Simulation summary

formula	case	method	remark	average magnitude of C_Q(⁶⁷Zn) over 10 such Zn sites [MHz]	minimum magnitude of the ⁶⁷Zn quadrupolar coupling constant C_Q over 10 sites where that atom is Zn [MHz]	upper end of the range of ⁶⁷Zn C_Q magnitudes across 10 sites occupied by zinc [MHz]	1σ spread in the magnitude of C_Q(⁶⁷Zn) across 10 Zn sites [MHz]	⟨abs(C_Q)⟩ of ⁶⁷Zn over 7 sites bonded to 3 O and 1 H [MHz]	⟨abs(C_Q)⟩ of ⁶⁷Zn over 3 sites bonded to 4 O and 1 H [MHz]
amorphous In-Ga-Zn oxide (In:Ga:Zn = 4:1:1)	nearest metal to an H on metal at interstitial H (charge -1)	r2SCAN	such values missed their lab check; a learned potential made the glass; some sites include a lasting rearrangement of the glass; most sites probably have a lower form	24.9	17.9	38.9	7.0	25.8	22.9